First-principles data

We ran r²SCAN+rVV10 on Li/P co-substituted wurtzite AlN with cation-site fractions of 12.5% Li and 12.5% P (stress-free, one quasi-random Al36Li6P6N48 cell, single domain) (remark: not checked against measurements) and found that its e33 piezoelectric coefficient is 1.55 C/m², its e31 piezoelectric coefficient is -0.60 C/m², its e15 piezoelectric coefficient is -0.34 C/m² and its effective thin-film piezoelectric coefficient e31,f is -1.17 C/m².

We ran DFT (PBEsol) on wurtzite GaN doped with 50% Sc on the cation sites, with the dopants aligned in continuous columns along the c axis (stress-free, Ga24Sc24N48 cell, single domain) (remark: not checked against measurements) and found that its e33 piezoelectric coefficient is 2.35 C/m², its e31 piezoelectric coefficient is -0.58 C/m², its e15 piezoelectric coefficient is -0.21 C/m² and its effective thin-film piezoelectric coefficient e31,f is -2.35 C/m².

We ran DFT (PBEsol) on wurtzite AlN with 16.7% In on the cation sublattice ((0001) film at -1% biaxial strain, one quasi-random Al40In8N48 cell, single domain) (remark: not checked against measurements) and found that its e33 piezoelectric coefficient is 1.23 C/m², its e31 piezoelectric coefficient is -0.67 C/m², its e15 piezoelectric coefficient is -0.44 C/m² and its effective thin-film piezoelectric coefficient e31,f is -1.04 C/m².

We ran HSE06 hybrid DFT on Ca/Ge co-substituted wurtzite GaN with cation-site fractions of 25% Ca and 25% Ge (stress-free, one quasi-random Ga24Ca12Ge12N48 cell, single domain) (remark: not checked against measurements) and found that its e33 piezoelectric coefficient is 1.05 C/m², its e31 piezoelectric coefficient is -0.39 C/m², its e15 piezoelectric coefficient is -0.18 C/m² and its effective thin-film piezoelectric coefficient e31,f is -0.82 C/m².

When Mg/Ti co-substituted wurtzite AlN with cation-site fractions of 8.33% Mg and 8.33% Ti ((0001) film at +3% biaxial strain, one quasi-random Al40Mg4Ti4N48 cell, single domain) is calculated with r²SCAN+rVV10 (remark: not checked against measurements), the e33 piezoelectric coefficient is 2.69 C/m², the e31 piezoelectric coefficient is -0.45 C/m², the e15 piezoelectric coefficient is -0.08 C/m² and the effective thin-film piezoelectric coefficient e31,f is -1.85 C/m².

When Pca2_1 ZrO2:Ce (6.25% of cation sites) with the dopants placed in successive adjacent cation planes perpendicular to the polar phase's c axis (stress-free, Zr30Ce2O64 cell, single domain, axis 1 the long one and 3 along the polarization as counted from fluorite) is calculated with HSE06 hybrid DFT (remark: not checked against measurements), the e33 piezoelectric coefficient is -1.50 C/m², the e31 piezoelectric coefficient is -2.02 C/m², the e32 piezoelectric coefficient is -1.87 C/m², the e15 piezoelectric coefficient is -0.30 C/m² and the e24 piezoelectric coefficient is 0.65 C/m².

When polar orthorhombic (Pca21) HfO2 with Ca on 3.12% of the cation sites and compensating vacancies on 1.56% of the O sites ((111) film at 0% biaxial strain, one quasi-random Hf31CaO63 cell, single domain, axis 1 the long one and 3 along the polarization as counted from fluorite) is calculated with r²SCAN+rVV10 (remark: not checked against measurements), the e33 piezoelectric coefficient is -1.30 C/m², the e31 piezoelectric coefficient is -1.36 C/m², the e32 piezoelectric coefficient is -1.43 C/m², the e15 piezoelectric coefficient is -0.20 C/m² and the e24 piezoelectric coefficient is 0.58 C/m².

We ran DFT-LDA on polar orthorhombic (Pca21) Hf0.5Zr0.5O2 with Dy on 18.8% of the cation sites and compensating vacancies on 4.69% of the O sites (stress-free, one quasi-random Hf13Zr13Dy6O61 cell, single domain, axis 1 the long one and 3 along the polarization as counted from fluorite) (remark: not checked against measurements; the polar phase is strongly distorted; a more distorted form of the stress-free polar phase is lower; functionals disagree widely) and found that its e33 piezoelectric coefficient is 0.12 C/m².

We ran r2SCAN meta-GGA on wurtzite GaN with 16.7% Nd on the cation sublattice (stress-free, one quasi-random Ga40Nd8N48 cell, single domain) (remark: not checked against measurements) and found that its e33 piezoelectric coefficient is 0.96 C/m², its e31 piezoelectric coefficient is -0.50 C/m², its e15 piezoelectric coefficient is -0.37 C/m² and its effective thin-film piezoelectric coefficient e31,f is -0.85 C/m².

When wurtzite AlN with 16.7% La on the cation sublattice ((0001) film at +2% biaxial strain, one quasi-random Al40La8N48 cell, single domain) is calculated with DFT-LDA (remark: not checked against measurements), the e33 piezoelectric coefficient is 1.73 C/m², the e31 piezoelectric coefficient is -0.57 C/m², the e15 piezoelectric coefficient is -0.49 C/m² and the effective thin-film piezoelectric coefficient e31,f is -1.25 C/m².

When Ca/Si co-substituted wurtzite Al0.67Sc0.33N with cation-site fractions of 2.08% Ca and 2.08% Si (stress-free, one quasi-random Al30Sc16SiCaN48 cell, single domain) is calculated with HSE06 hybrid DFT (remark: not checked against measurements), the e33 piezoelectric coefficient is 2.52 C/m², the e31 piezoelectric coefficient is -0.68 C/m², the e15 piezoelectric coefficient is -0.25 C/m² and the effective thin-film piezoelectric coefficient e31,f is -2.30 C/m².

When Mg/Ta co-substituted wurtzite AlN with cation-site fractions of 16.7% Mg and 8.33% Ta ((0001) film at -1% biaxial strain, one quasi-random Al36Mg8Ta4N48 cell, single domain) is calculated with DFT-LDA (remark: not checked against measurements), the e33 piezoelectric coefficient is 1.73 C/m², the e31 piezoelectric coefficient is -0.68 C/m², the e15 piezoelectric coefficient is -0.39 C/m² and the effective thin-film piezoelectric coefficient e31,f is -1.37 C/m².

When wurtzite Al0.67Sc0.33N with 8.33% Gd on the cation sublattice (stress-free, one quasi-random Al28Sc16Gd4N48 cell, single domain) is calculated with DFT (PBEsol) (remark: not checked against measurements), the e33 piezoelectric coefficient is 2.67 C/m², the e31 piezoelectric coefficient is -0.73 C/m², the e15 piezoelectric coefficient is -0.29 C/m² and the effective thin-film piezoelectric coefficient e31,f is -2.65 C/m².

We ran r2SCAN meta-GGA on wurtzite GaN with In on 33.3% of the cation sites ((0001) film at 0% biaxial strain, one quasi-random Ga32In16N48 cell, single domain) (remark: not checked against measurements) and found that its e33 piezoelectric coefficient is 0.91 C/m², its e31 piezoelectric coefficient is -0.48 C/m², its e15 piezoelectric coefficient is -0.34 C/m² and its effective thin-film piezoelectric coefficient e31,f is -0.75 C/m².

When wurtzite AlN with 16.7% Gd on the cation sublattice ((0001) film at -3% biaxial strain, one quasi-random Al40Gd8N48 cell, single domain) is calculated with DFT-LDA (remark: not checked against measurements), the e33 piezoelectric coefficient is 1.11 C/m², the e31 piezoelectric coefficient is -0.80 C/m², the e15 piezoelectric coefficient is -0.70 C/m² and the effective thin-film piezoelectric coefficient e31,f is -1.21 C/m².

When wurtzite Al0.67Sc0.33N with 12.5% B on the cation sublattice (stress-free, one quasi-random Al26Sc16B6N48 cell, single domain) is calculated with DFT-LDA (remark: not checked against measurements), the e33 piezoelectric coefficient is 2.86 C/m², the e31 piezoelectric coefficient is -0.81 C/m², the e15 piezoelectric coefficient is -0.24 C/m² and the effective thin-film piezoelectric coefficient e31,f is -3.12 C/m².

We ran DFT-LDA on polar orthorhombic (Pca21) HfO2 with Be on 3.12% of the cation sites and compensating vacancies on 1.56% of the O sites ((001) film at 0% biaxial strain, one quasi-random Hf31BeO63 cell, single domain, axis 1 the long one and 3 along the polarization as counted from fluorite) (remark: not checked against measurements) and found that its e33 piezoelectric coefficient is -1.77 C/m², its e31 piezoelectric coefficient is -1.18 C/m², its e32 piezoelectric coefficient is -1.46 C/m², its e15 piezoelectric coefficient is -0.05 C/m² and its e24 piezoelectric coefficient is 0.67 C/m².

When polar orthorhombic (Pca21) Hf0.5Zr0.5O2 with Cr on 12.5% of the cation sites and compensating vacancies on 3.12% of the O sites (stress-free, one quasi-random Hf14Zr14Cr4O62 cell, single domain, axis 1 the long one and 3 along the polarization as counted from fluorite) is calculated with r²SCAN+rVV10 (remark: not checked against measurements), the e33 piezoelectric coefficient is -2.13 C/m², the e31 piezoelectric coefficient is -1.42 C/m², the e32 piezoelectric coefficient is -1.43 C/m², the e15 piezoelectric coefficient is -0.16 C/m² and the e24 piezoelectric coefficient is 0.52 C/m².

When wurtzite GaN with 16.7% Dy on the cation sublattice (stress-free, one quasi-random Ga40Dy8N48 cell, single domain) is calculated with r²SCAN+rVV10 (remark: not checked against measurements), the e33 piezoelectric coefficient is 1.26 C/m², the e31 piezoelectric coefficient is -0.56 C/m², the e15 piezoelectric coefficient is -0.34 C/m² and the effective thin-film piezoelectric coefficient e31,f is -1.06 C/m².

We ran r2SCAN meta-GGA on HfO2 (polar orthorhombic, Pca2_1) co-doped with La on 6.25% and Al on 6.25% of cation sites, with charge-compensating vacancies on 3.12% of the O sublattice (stress-free, one quasi-random Hf28La2Al2O62 cell, single domain, axis 1 the long one and 3 along the polarization as counted from fluorite) (remark: not checked against measurements; the polar phase is strongly distorted) and found that its e33 piezoelectric coefficient is -1.68 C/m², its e31 piezoelectric coefficient is -1.80 C/m², its e32 piezoelectric coefficient is -1.79 C/m², its e15 piezoelectric coefficient is -0.24 C/m² and its e24 piezoelectric coefficient is 0.71 C/m².

When Mg/Zr co-substituted wurtzite AlN with cation-site fractions of 16.7% Mg and 16.7% Zr ((0001) film at 0% biaxial strain, one quasi-random Al32Mg8Zr8N48 cell, single domain) is calculated with DFT-LDA (remark: not checked against measurements), the e33 piezoelectric coefficient is 2.62 C/m², the e31 piezoelectric coefficient is -0.76 C/m², the e15 piezoelectric coefficient is -0.34 C/m² and the effective thin-film piezoelectric coefficient e31,f is -2.31 C/m².

We ran r2SCAN meta-GGA on wurtzite AlN with 37.5% Sc on the cation sublattice (stress-free, one quasi-random Al30Sc18N48 cell, single domain) and found that its e33 piezoelectric coefficient is 2.47 C/m², its e31 piezoelectric coefficient is -0.72 C/m², its e15 piezoelectric coefficient is -0.23 C/m² and its effective thin-film piezoelectric coefficient e31,f is -2.40 C/m².

When P6_3mc ZnO ((0001) film at +2% biaxial strain, single domain) is calculated with r²SCAN+rVV10 (remark: not checked against measurements), the e33 piezoelectric coefficient is 1.63 C/m², the e31 piezoelectric coefficient is -0.51 C/m², the e15 piezoelectric coefficient is -0.45 C/m² and the effective thin-film piezoelectric coefficient e31,f is -1.50 C/m².

When wurtzite Zn0.67Mg0.33O with Y on 8.33% of the cation sites and compensating vacancies on 4.17% of the cation sites (stress-free, one quasi-random Zn26Mg16Y4O48 cell, single domain) is calculated with r²SCAN+rVV10 (remark: not checked against measurements), the e33 piezoelectric coefficient is 1.62 C/m², the e31 piezoelectric coefficient is -0.78 C/m², the e15 piezoelectric coefficient is -0.56 C/m² and the effective thin-film piezoelectric coefficient e31,f is -1.79 C/m².

We ran DFT-LDA on polar orthorhombic (Pca21) ZrO2 with Sr on 3.12% of the cation sites and compensating vacancies on 1.56% of the O sites ((001) film at +3% biaxial strain, one quasi-random Zr31SrO63 cell, single domain, axis 1 the long one and 3 along the polarization as counted from fluorite) (remark: not checked against measurements) and found that its e33 piezoelectric coefficient is -2.53 C/m², its e31 piezoelectric coefficient is -2.91 C/m², its e32 piezoelectric coefficient is -2.33 C/m², its e15 piezoelectric coefficient is -0.60 C/m² and its e24 piezoelectric coefficient is 0.46 C/m².

We ran HSE06 hybrid DFT on polar Pca2₁ HfO2 with cation-site fractions of 3.12% Gd and 3.12% Nb (stress-free, one quasi-random Hf30GdNbO64 cell, single domain, axis 1 the long one and 3 along the polarization as counted from fluorite) (remark: not checked against measurements) and found that its e33 piezoelectric coefficient is -1.35 C/m², its e31 piezoelectric coefficient is -2.09 C/m², its e32 piezoelectric coefficient is -1.49 C/m², its e15 piezoelectric coefficient is -0.34 C/m² and its e24 piezoelectric coefficient is 0.58 C/m².

When polar Pca2₁ ZrO2 with cation-site fractions of 3.12% Sr and 3.12% Mo (stress-free, one quasi-random Zr30SrMoO64 cell, single domain, axis 1 the long one and 3 along the polarization as counted from fluorite) is calculated with r2SCAN meta-GGA (remark: not checked against measurements), the e33 piezoelectric coefficient is -2.29 C/m², the e31 piezoelectric coefficient is -3.77 C/m², the e32 piezoelectric coefficient is -2.65 C/m², the e15 piezoelectric coefficient is -0.49 C/m² and the e24 piezoelectric coefficient is 0.75 C/m².

When Pca2₁ HfO2 with 6.25% Ce on the cation sites ((001) film at -2% biaxial strain, one quasi-random Hf30Ce2O64 cell, single domain, axis 1 the long one and 3 along the polarization as counted from fluorite) is calculated with DFT-LDA (remark: not checked against measurements), the e33 piezoelectric coefficient is -1.03 C/m², the e31 piezoelectric coefficient is -0.71 C/m², the e32 piezoelectric coefficient is -1.41 C/m², the e15 piezoelectric coefficient is 0.06 C/m² and the e24 piezoelectric coefficient is 0.86 C/m².

When wurtzite GaN with 33.3% Gd on the cation sublattice ((0001) film at +3% biaxial strain, one quasi-random Ga32Gd16N48 cell, single domain) is calculated with r2SCAN meta-GGA (remark: not checked against measurements), the e33 piezoelectric coefficient is 1.96 C/m², the e31 piezoelectric coefficient is -0.41 C/m², the e15 piezoelectric coefficient is -0.15 C/m² and the effective thin-film piezoelectric coefficient e31,f is -1.36 C/m².

We ran DFT-LDA on ZrO2 (polar orthorhombic, Pca2_1) co-doped with Ga on 3.12% and Sc on 3.12% of cation sites, with charge-compensating vacancies on 1.56% of the O sublattice (stress-free, one quasi-random Zr30GaScO63 cell, single domain, axis 1 the long one and 3 along the polarization as counted from fluorite) (remark: not checked against measurements) and found that its e33 piezoelectric coefficient is -1.45 C/m², its e31 piezoelectric coefficient is -0.66 C/m², its e32 piezoelectric coefficient is -1.55 C/m², its e15 piezoelectric coefficient is -0.11 C/m² and its e24 piezoelectric coefficient is 0.84 C/m².

When Sr/Si co-substituted wurtzite GaN with cation-site fractions of 4.17% Sr and 4.17% Si (stress-free, one quasi-random Ga44Sr2Si2N48 cell, single domain) is calculated with HSE06 hybrid DFT (remark: not checked against measurements), the e33 piezoelectric coefficient is 0.75 C/m², the e31 piezoelectric coefficient is -0.38 C/m², the e15 piezoelectric coefficient is -0.32 C/m² and the effective thin-film piezoelectric coefficient e31,f is -0.58 C/m².

We ran r²SCAN+rVV10 on Pca2₁ HfO2 with 6.25% Ti on the cation sites ((111) film at 0% biaxial strain, one quasi-random Hf30Ti2O64 cell, single domain, axis 1 the long one and 3 along the polarization as counted from fluorite) (remark: not checked against measurements) and found that its e33 piezoelectric coefficient is -1.59 C/m², its e31 piezoelectric coefficient is -2.17 C/m², its e32 piezoelectric coefficient is -1.76 C/m², its e15 piezoelectric coefficient is -0.38 C/m² and its e24 piezoelectric coefficient is 0.65 C/m².